formula; functional; remark; log₁₀ of an upper limit to the reaction efficiency per collision at 100 °C in the high-pressure limit; log₁₀ of an upper limit to the reaction efficiency per collision at 200 °C in the high-pressure limit; log₁₀ of an upper limit to the reaction efficiency per collision at 300 °C in the high-pressure limit; log₁₀ of an upper limit to the reaction efficiency per collision at 400 °C in the high-pressure limit
the gas-phase ligand exchange CuI + Al(CH3)2Cl → CuCl + Al(CH3)2I; collision-limit rate theory on ωB97M-V//ωB97X-D3(BJ); "not checked against measurements; no saddle was found, and the real rate may be far lower; the pair may be trapped as a complex"; -7.8; -6.1; -5.1; -4.3
the gas-phase ligand exchange ZnCl2 + Al(N(CH3)2)3 → Zn(N(CH3)2)Cl + Al(N(CH3)2)2Cl; collision-limit rate theory on ωB97M-V//ωB97X-D3(BJ); "not checked against measurements; no saddle was found, and the real rate may be far lower; the pair may be trapped as a complex"; -2.7; -1.7; -1.1; -0.7